First-principles data

## tetragonal Nb2Co2AlSb (space group I-42d)
PBE results
computed minimum direct band gap: 0.61 eV

## monoclinic RbAuS (space group P2_1/m)
HSE06 results
computed minimum direct band gap: 3.11 eV